According to RPBE at r2SCAN's lattice, the (C_Si–C_i) defect complex in diamond cubic silicon (charge 0, D2d symmetry, local vibrational mode: the 3rd highest of 3) (remark: the ground state's spin is unsure) has a harmonic wavenumber (64-site cell, one k-point) of 536 cm-1. According to DFT-r2SCAN, the (C_O–H_i) defect complex in baddeleyite (zirconia) (charge +1, at a 3-fold site of O, C1 symmetry, local vibrational mode: the highest of 3, mainly a stretch of C-H) has a harmonic wavenumber of 3101 cm-1, a harmonic wavenumber (D in place of the defect's H) of 2271 cm-1 and a harmonic wavenumber (¹³C in place of ¹²C at the defect's C) of 3093 cm-1. At the HSE06 at r2SCAN's lattice level, Mg on Ga's site next to interstitial H in wurtzite GaN (P63mc) (charge 0, Cs symmetry, local vibrational mode: the highest of 4, mainly a stretch of N-H) shows a harmonic wavenumber of 3344 cm-1. According to RPBE at r2SCAN's lattice, S on O's site next to interstitial H in monoclinic HfO2 (P21/c) (charge +3, at a 3-fold site of O, C1 symmetry, local vibrational mode: the highest of 2, mainly a stretch of O-H) has a harmonic wavenumber of 3433 cm-1. At the DFT-r2SCAN level, the (Al_Ga–H_i) defect complex in IGZO (InGaZnO4) (P2/m) (Ga and Zn ordered in rows, charge +1, C1 but nearly Cs symmetry, local vibrational mode: the 4th highest of 4, a bend or wag of H across its bond to O) (remark: may lie within the host's longitudinal optical band) shows a harmonic wavenumber of 707 cm-1. According to DFT-PBEsol, the band of the bend of NH bonded to two Si (the higher in wavenumber of 2 such; one mode per cell) at the reacting site before the step N-H* + Hf(NEtMe)4 → N-Hf(NEtMe)3* + HNEtMe on β-Si3N4(0001) with 6.0 NH2 and 6.0 NH per nm² (1.5 nm² cell) (remark: such values missed their lab check in r2SCAN+rVV10) has a harmonic wavenumber of 1195 cm-1. At the RPBE at r2SCAN's lattice level, the (Al_Si–As_Si) defect complex in α-quartz silica (P3_221) (charge 0, C1 symmetry, local vibrational mode: the only one, mostly of atoms other than the defect's Al, in a phonon gap) (remark: its lab check passed, but had no case like this) shows a harmonic wavenumber of 932 cm-1. At the PBEsol at r2SCAN's lattice level, the (Vac_O–H_i) defect complex in rhombohedral lanthanum aluminate (R-3c) (charge +1, C2 symmetry, local vibrational mode: the highest of 3) (remark: the H fills the vacancy; rough, as the stretch pulls hard on its neighbours) shows a harmonic wavenumber (80-site cell, one k-point) of 1146 cm-1.